DFT results

Compound & Space group & Case & Method & Remark & Relative formation energy of S (most stable site = 0) under extreme Ni-rich conditions, at which a native defect forms at no energy cost [eV] & Relative formation energy of S (most stable site = 0) under extreme Si-rich conditions, at which a native defect forms at no energy cost [eV] & Relative formation energy of S (most stable site = 0) at chemical potentials midway between the two limits [eV] \\
\hline
NiSi & Pnma & one extra S atom, occupying a Ni site after displacing its Ni atom & r2SCAN & not checked against measurements; a host atom left its site as it relaxed & 3.54 & 1.91 & 2.48 \\